Calculated properties

Compound & System & Theory & Remark & Isotropic ¹²¹Sb hyperfine coupling constant [MHz] & Anisotropic ¹²¹Sb hyperfine constant b (A∥ = a + 2b) [MHz] \\
\hline
AlN & antimony-for-nitrogen substitution, charge +1, spin 1/2, about C3v symmetry, nucleus: Sb with 4 Al at 2.39 to 2.55 Å, part of the defect and with the most spin & HSE06 & the isotropic part lacks core polarization & 140 & 447 \\